Computed values

magnesium scandium oxide Mg2Sc6O (space group Fm-3m)
functional: MACE-MPA-0 (machine-learned potential)
volume: 21 Å³ per atom

ordered Sr2Cd0.5Hg0.5As2 (space group Cm)
functional: AM05
remark: doubtful: the gap is so narrow that the bands may be inverted
hole mass (harmonic mean over directions): 0.146 m_e

titanium silicide Ti2Si (space group Immm)
functional: DFT (PBEsol)
density of states within about 0.2 eV of the Fermi level: 0.735 states/eV per atom
mean Fermi velocity: 2.650 10⁵ m/s
Drude plasma energy (mean over directions): 3.301 eV
resistivity times mean free path, ρλ (mean over directions): 16.30 10⁻¹⁶ Ω m²

Ti2CuAl3 (space group R-3m)
functional: r2SCAN meta-GGA
lowest optical phonon at the zone centre (negative if imaginary): 124.0 cm⁻¹